DFT results

Within RPBE//rev-vdW-DF2, the reaction OH* → H* + O* on Ru(0001) is found to have an activation energy from the adsorbed reactant of 0.95 eV. Within rev-vdW-DF2, MoO(OH)Br₂(ads) → MoOBr₂(ads) + OH(ads) on Mo(111) (remark: this method missed its lab check) is found to have an activation energy from the adsorbed reactant of 0.29 eV.